MoTlRb₂Cl₆ (No. 11) by r²SCAN+U+rVV10 => energy of formation -1.68 eV per atom